DFT results

1. A15 GaNb<sub>3</sub> (Pm-3n), (211) face, top layer Nb, then NbGa: r²SCAN surface energy 2.03 J/m²
2. Eu-In compound Eu<sub>2</sub>In (Pnma), (101) face, top layer Eu, then In and 2 Eu: r²SCAN surface energy 0.67 J/m²
3. barium titanium oxide (BaTi<sub>4</sub>O<sub>9</sub>) (Pmmn), (012) face, top layer O, then Ba (out of BaTi<sub>2</sub>O), TiO<sub>3</sub>, Ti, O, O, O, O, Ti<sub>2</sub>O (out of BaTi<sub>2</sub>O) and O: r²SCAN surface energy 0.83 J/m²
4. mercury zinc telluride (Hg<sub>2</sub>ZnTe<sub>3</sub>) (Cc), (010) face, top layer Te, then HgZnTe: r2SCAN+rVV10 surface energy 0.34 J/m²
5. manganese cobalt germanide (MnCoGe) (Pnma), (101) face, top layer Ge, then Mn: r²SCAN surface energy 1.44 J/m²
6. Bi<sub>2</sub>SbTe<sub>3</sub> (P-3m1), (0001) face, top layer Te, then Bi, Te, Bi, Te and Sb: r2SCAN+rVV10 surface energy 0.16 J/m²
7. Y-Pd-Ag-Ga compound Y<sub>4</sub>PdAg<sub>2</sub>Ga (R-3m), (11-20) face, top layer Y<sub>4</sub>PdAg<sub>2</sub>Ga, then Y<sub>4</sub>PdAg<sub>2</sub>Ga: r²SCAN surface energy 1.09 J/m²
8. C12H14N2NiO4 (C2/c), (10-1) surface, ending in half a plane of H over 0.5 H (out of C2H), half a plane of H, half a plane of N, half a plane of C, half a plane of CH, half a plane of H, half a plane of H, H, H, half a plane of CH, half a plane of C, half a plane of N, half a plane of H, C2H0.5 (out of C2H), O, half a plane of H and O: r2SCAN+rVV10 surface energy 0.28 J/m²
9. K<sub>3</sub>OCl (Pnma), (100) face, top layer 2 K, then Cl: r2SCAN+rVV10 (remark: The ionisation energy lies outside the usual range, so it may be wrong) surface energy 0.35 J/m²
10. In2SbP (I-42d), (110) surface, ending in In over SbP: r2SCAN+rVV10 surface energy 0.67 J/m²
11. MnBa<sub>2</sub>B<sub>6</sub>O<sub>12</sub> (R-3), (01-15) face, top layer O, then O, O and B: r2SCAN+U surface energy 0.43 J/m²
12. tin selenide (Sn<sub>2</sub>Se<sub>3</sub>) (Pnma), (100) face, top layer Sn (out of SnSe), then Se (out of SnSe), Se, Sn (out of SnSe), Se (out of SnSe) and SnSe: r2SCAN+rVV10 surface energy 0.32 J/m²
13. HfBiSbO<sub>6</sub> (P-31c), (10-10) face, top layer a half layer of Bi<sub>2</sub>O<sub>4</sub>, then HfSb: r²SCAN surface energy 1.24 J/m²
14. copper magnesium iron oxide (Cu<sub>3</sub>MgFe<sub>2</sub>O<sub>8</sub>) (R-3m), (11-20) face, top layer a half layer of Cu<sub>2</sub>O<sub>4</sub>, then CuMgFe<sub>2</sub>O<sub>4</sub>: r²SCAN surface energy 1.37 J/m²
15. rhenium iron phosphide (ReFeP) (Pnma), (100) face, top layer P, then Fe: r²SCAN surface energy 2.97 J/m²
16. calcium palladium germanide (Ca<sub>2</sub>Pd<sub>2</sub>Ge) (Fdd2), (010) face, top layer a half layer of Ge, then Ca: r²SCAN surface energy 1.10 J/m²
17. Al<sub>2</sub>MgSiN<sub>4</sub> (I-42m), (101) face, top layer a half layer of Mg, then N: r²SCAN surface energy 3.03 J/m²
18. stibnite Sb<sub>2</sub>S<sub>3</sub>, (100) face, top layer S, then Sb: r2SCAN+rVV10 surface energy 0.23 J/m²
19. antiperovskite SnSr<sub>3</sub>O (Pm-3m), (100) face, top layer a half layer of Sr<sub>2</sub>O, then SrSn: r2SCAN+rVV10 surface energy 0.97 J/m²
20. Li-Al-Sn compound Li<sub>9</sub>Al<sub>4</sub>Sn<sub>5</sub> (P-3m1), (10-11) face, top layer a half layer of Li, then Sn: r²SCAN surface energy 0.47 J/m²
21. lanthanum yttrium arsenide (LaY<sub>3</sub>As<sub>4</sub>) (Cmmm), (201) face, top layer LaY<sub>3</sub>As<sub>4</sub>, then LaY<sub>3</sub>As<sub>4</sub>: r2SCAN+rVV10 surface energy 0.85 J/m²
22. BiSc6S4 (Cmcm), (130) surface, ending in half a plane of Bi over Sc: r²SCAN surface energy 0.69 J/m²
23. magnesium zinc oxide (Mg<sub>2</sub>ZnO<sub>3</sub>) (P-3m1), (10-12) face, top layer Mg<sub>2</sub>ZnO<sub>3</sub>, then Mg<sub>2</sub>ZnO<sub>3</sub>: r²SCAN surface energy 1.00 J/m²
24. LaCr6S8 (R-3), (10-11) surface, ending in half a plane of La over S: r²SCAN surface energy 0.65 J/m²
25. CuBi (Pmma), (001) surface, ending in Bi over Bi and Cu: r2SCAN+rVV10 surface energy 0.24 J/m²
26. hafnium copper germanide (HfCuGe<sub>2</sub>) (P4/nmm), (100) face, top layer HfCuGe<sub>2</sub>, then HfCuGe<sub>2</sub>: r²SCAN surface energy 1.79 J/m²
27. La-Ni-Al compound LaNi<sub>2</sub>Al<sub>3</sub> (Cmcm), (111) face, top layer La, then Ni: r²SCAN surface energy 1.68 J/m²
28. barium zirconium oxide (Ba<sub>4</sub>Zr<sub>3</sub>O<sub>10</sub>) (I4/mmm), (100) face, top layer Ba<sub>4</sub>Zr<sub>3</sub>O<sub>10</sub>, then Ba<sub>4</sub>Zr<sub>3</sub>O<sub>10</sub>: r²SCAN surface energy 1.08 J/m²
29. bismuth iridium selenide (BiIrSe) (P2<sub>1</sub>3), (100) face, top layer BiSe, then Ir: r²SCAN surface energy 0.98 J/m²
30. Mn-Fe-Al compound Mn<sub>2</sub>FeAl<sub>3</sub> (P4/mmm), (100) face, top layer a half layer of Mn<sub>2</sub>Fe, then 3 Al: r²SCAN surface energy 1.87 J/m²
31. ZrMo2O8 (C2/m), (001) surface, ending in O over Mo: r2SCAN+rVV10 surface energy 0.29 J/m²
32. Ir-Cu-Zn compound IrCuZn<sub>2</sub> (P4/mmm), (001) face, top layer a half layer of Zn, then IrCu: r²SCAN surface energy 1.87 J/m²